Simulation summary

| formula | space group | case | method | remark | result |
|---|---|---|---|---|---|
| NH₂* + O* -> NH* + OH* on Co/Si-terminated CoSi₂ (110) | - | - | rev-vdW-DF2 | not checked against measurements | reaction energy (each species adsorbed separately) 0.66 eV |
| gaseous SiH2(OMe2) | - | name: (dimethyl ether)dihydridosilicon | binary-encounter-Bethe (BEB) theory on Hartree-Fock orbitals with an ωB97M-V threshold | not checked against measurements | total electron-impact ionization cross section at 8 eV 0.135 Å²; total electron-impact ionization cross section at 10 eV 0.973 Å²; total electron-impact ionization cross section at 12 eV 1.78 Å²; total electron-impact ionization cross section at 15 eV 3.05 Å²; total electron-impact ionization cross section at 20 eV 5.36 Å²; total electron-impact ionization cross section at 30 eV 8.82 Å² |
| gas-phase reaction BiH2(nPr) → BiH + C3H8 | - | - | transition-state theory on ωB97M-V//PBE0-D3(BJ) | not checked against measurements; the products need a change of spin | log10 of the high-pressure rate constant in s⁻¹ (200 °C) -3.1; log10 of the high-pressure rate constant in s⁻¹ (300 °C) -0.2; log10 of the high-pressure rate constant in s⁻¹ (400 °C) 1.9 |
| low-density amorphous structure of InGaZnO₄ at 4.75 grams per cubic centimetre | - | H atom (neighbours Ga at 1.55 Å (which has 4 O); nearest O at 2.55 and 2.63 Å) at interstitial H (charge -1; as H on metal; nearest metals Ga at 1.6 Å, In at 2.6 Å, Zn at 2.7 Å, In at 3.4 Å and Ga at 3.6 Å) | LAK on r2SCAN geometries | such values missed their lab check, which had only other elements; a learned potential made the glass; usually not the lowest form at this charge | quadrupole coupling C_Q of ²H 0.072 MHz; field-gradient asymmetry η 0.10 |
| amorphous indium-zinc oxide (1:5 In:Zn) | - | Zn atom (bonded to 4 O; 3.53 Å from the defect) at an O vacancy holding two H (charge 0; as two H on metals; the missing O was bonded to 1 In and 3 Zn; nearest metals Zn at 2.0 Å, Zn at 2.1 Å, In at 2.4 Å, Zn at 2.6 Å and Zn at 2.6 Å) | LAK on r2SCAN geometries | such values missed their lab check; a learned potential made the glass | quadrupole coupling C_Q of ⁶⁷Zn 13.6 MHz |
| amorphous indium-zinc oxide (1:2 In:Zn) | - | Zn atom (bonded to 4 O; 2.49 Å from the defect) at interstitial H (charge -1; as a hydroxyl; nearest metals Zn at 2.5 Å, Zn at 2.5 Å, Zn at 2.7 Å, In at 2.9 Å and Zn at 3.1 Å) | r2SCAN meta-GGA | not checked against measurements; a learned potential made the glass; it may ionize in a larger cell; metals trap two of the electrons, and in HSE06 such forms are almost never as stable as charge +1; includes a lasting rearrangement of the glass; without the cell's charged background, about 0.2 eV higher per unit of positive charge; with the core hole its sign may differ | initial-state Zn 1s binding-energy shift (relative to its element's mean in the defect-free film) 0.29 eV; initial-state Zn 1s binding-energy shift (relative to the same atom without the defect) 0.19 eV |
| wurtzite Al0.83Sc0.17N with Gd on 12.5% of the cation sites | - | stress-free, one quasi-random Al34Sc8Gd6N48 cell | r2SCAN+rVV10 | - | volume per cation site 23.64 Å³; c/a ratio 1.545; mean internal parameter u 0.3922 |
| nitrogen incorporated in place of oxygen in an amorphous Ga-Zn-O network (Ga-to-Zn ratio of 1 to 2) | - | original O-site coordination: 1 Ga + 2 Zn at 1.82, 1.92 and 1.99 Å, respectively | DD-PBE0 | a learned potential made the glass; not checked against measurements, and a related check on crystals missed; a single hole may be bound too weakly; one site in one model | transition level below conduction band (+1/0) 2.41 eV; transition level below conduction band (0/-1) 1.26 eV; transition level above valence band (+1/0) 1.57 eV; transition level above valence band (0/-1) 2.72 eV |
| La/F co-substituted tetragonal Hf₀.₅Zr₀.₅O₂ of space group P42/nmc, with La on 6.25% of cation sites and F on 3.12% of anion sites | - | fully relaxed, single Hf₁₅Zr₁₅La₂O₆₂F₂ SQS | r2SCAN+rVV10 | - | mean Born effective charge of La 4.21 e; mean Born effective charge of Hf 5.28 e; mean Born effective charge of Zr 5.37 e; mean Born effective charge of O -2.66 e; mean Born effective charge of F -1.57 e |
| dissociation of gaseous Ni(CO)(N₂) into Ni(N₂) and CO | - | - | r2SCAN-D4//ωB97X-D3(BJ) | not checked against measurements | bond dissociation energy at 0 K 2.61 eV |
| the aqueous equilibrium [Sn(H2O)5]²⁺ + HPO4²⁻ ⇌ [Sn(HPO4)(H2O)3] + 2 H2O | - | ligand, in any protonation state: phosphate | r2SCAN-D4/SMD//B3LYP-D4 with 12 explicit outer waters | the same calculation in ωB97M-V/SMD missed its lab check; the method's mean absolute error on like measurements is 1.9 log units | log10 of the binding constant at 25 °C 4.1 |
| Ru(0001), with a full layer of H in fcc hollows | - | N atom (in C8H25MoN4; bonded to 2 C and Mo; N-C 1.45 Å, N-Mo 1.97 Å; one of 2 alike) of reacted Mo(NMe2)4 (turned into C8H25MoN4 (with H from the slab, on Ru)), coverage 0.99 per nm² | PBEsol ΔSCF on r2SCAN+rVV10 geometries | its lab check passed, but had no case like this; other products may be lower | core-level N 1s binding energy (from the Fermi level, calibrated to one measured line) 398.44 eV |
| β-Si₃N₄(0001) with 6.0 OH/nm² and 6.0 NH/nm² | - | reaction O-H* + MoO2(acac)2 → O-MoO2(acac)* + Hacac (MoO2(acac)2 = bis(acetylacetonato)dioxomolybdenum), 1.50 nm² supercell, gas pressure 10 Pa | transition-state theory on rev-vdW-DF2//r2SCAN+rVV10 | this method missed its lab check on sticking probabilities; the slab has a lower form | log10 of the net rate per site in s⁻¹, ignoring competing reactions (150 °C) 2.1; log10 of the net rate per site in s⁻¹, ignoring competing reactions (250 °C) 1.1; log10 of the net rate per site in s⁻¹, ignoring competing reactions (350 °C) 0.5; log10 of the net rate per site in s⁻¹, ignoring competing reactions (450 °C) 0.0 |
| missing O atom at the (010) 180° domain wall of ferroelectric orthorhombic Hf₀.₅Zr₀.₅O₂ (space group Pca2₁) | - | X_2^- mode keeps its sign across the DW, polar layers unshifted, [001] layered cation ordering, q = +2, O_3c site at (0.25, 0.75, 0.25) in the nonpolar reference cell, 1 defect/53 Å² of DW, DW motion by O shifts inside the cation tetrahedra | PBEsol on r2SCAN+rVV10 geometries | not checked against measurements | barrier for the same area of wall without the defect 0.127 eV |
| aqueous Si-N bond scission in Si(NH₂)₃-NHSi(OH)₃ (a cluster representing silicon nitride) by HF in the presence of H₃O⁺ | - | 3 more waters included explicitly, 1 mol dm⁻³ etchant with its components already associated, proceeds associatively | r2SCAN-D4/SMD//B3LYP-D4 | this method missed its lab check; the change with temperature is unreliable; probably overstates the barrier, as another protonated group would leave first; another path, with a much lower barrier, may be taken instead; ωB97M-V's Si-N barriers are far below those from measured etch rates | log10 of the Eyring rate per bond in s⁻¹ (80 °C, 1 mol/L of preassociated etchant) 3.6 |
| the reaction MoCl5(g) + 5/2 Al(CH3)3(g) → Mo(s) + 5/2 Al(CH3)2Cl(g) + 5/2 CH3Cl(g) | - | - | ωB97M-V with measured sublimation enthalpies | this method missed its lab check | reaction enthalpy at 298 K -3.39 eV |
| wurtzite AlN | P63mc | Sb migration by the interstitial mechanism, path: the lowest for long-range travel within one plane, charge -1 | HSE06 hybrid DFT | depends on the cell's size; not checked against measurements | migration barrier 2.48 eV |
| amorphous SiO2 with 4.1 OH per nm² | - | (cyclopentadienyl)tris(dimethylamido)hafnium adsorbed on a full inhibitor layer of HCOOH (bound by HCOOH + OH* → CHO2* + H2O; 4.1 per nm²), 1.45 nm² cell | HSE06-D3(BJ)//r2SCAN+rVV10 | not checked against measurements; one patch of a glass that a learned potential made; the slab has a lower form | molecular adsorption energy (negative if bound) -0.69 eV |
| Cr in place of Ga at the 180° domain wall on (10-10) in wurtzite GaN | - | the zigzag inversion boundary IDB*, charge 0, one defect per 99 Å² of wall, wall moving held flat | r2SCAN on r2SCAN+rVV10 geometries | not checked against measurements | barrier for the wall to step through the defect (easier direction) 3.033 eV; barrier for the wall to step through the defect (harder direction) 3.274 eV; highest overall climb for the wall to pass the defect (easier direction) 3.681 eV; highest overall climb for the wall to pass the defect (harder direction) 3.691 eV; barrier for the same area of wall without the defect 3.418 eV |
| pseudomorphic Al film on Au(111) | - | - | r2SCAN+rVV10 | - | biaxial misfit strain (positive if stretched) (against its own fcc (111)) 2.8 % |
| lanthanum tritelluride (LaTe₃) | Cmcm, No. 63 | crystal structure from r2SCAN, cell edges a, c, b in order of increasing length | LAK | without dispersion, so weakly bound layers or chains may lie too far apart | mean Fermi velocity 15.3 ×10⁵ m/s |
| an N dangling bond (backed by three Ga) near the interface of Al2O3 on Al0.25Ga0.75N(0001) | - | 1.0 Å into the Al0.25Ga0.75N from interface 2, the N face, (000-1), of Al0.25Ga0.75N against Al2O3, total charge 0, reaction: N• + H2 → N-H + H | r2SCAN meta-GGA | one path at one site in one model; a doubtful saddle; no saddle lies above both ends; the start was held apart, and is no minimum; only H's modes are counted; not checked against measurements | zero-point correction to the forward barrier (with hydrogen) 0.000 eV; zero-point correction to the forward barrier (with deuterium) 0.000 eV; zero-point correction to the reverse barrier (with hydrogen) -0.013 eV; zero-point correction to the reverse barrier (with deuterium) -0.009 eV; zero-point correction to the reaction energy (with hydrogen) 0.013 eV; zero-point correction to the reaction energy (with deuterium) 0.009 eV |
| SiC | P63mc | Si vacancy at the Si core of the basal 90° Shockley partial, 4H polytype, Burgers vector 1/3⟨1-100⟩, line along ⟨11-20⟩, glide plane (0001), core structure: glide set, with the single-period reconstruction, one defect per 12.3 Å of line | dielectric-dependent r2SCAN hybrid on r2SCAN geometries | the same calculation in r2SCAN missed its lab check in Si; may include the metastable core's own relaxation; a neighbour fills the vacancy at the core or in the bulk | binding energy to the dislocation (positive if they attract, charge +1) 4.02 eV |
| monoclinic zirconia | - | Li substitutional on Zr (Li_Zr), total magnetic moment 1 μB for q = -2 and 0 μB for q = -3 | HISS | one charge is never the lowest (negative U) | mass-weighted displacement ΔQ between the charge states (-2/-3) 2.50 amu^½ Å; largest displacement of an atom between the charge states (-2/-3) 0.33 Å |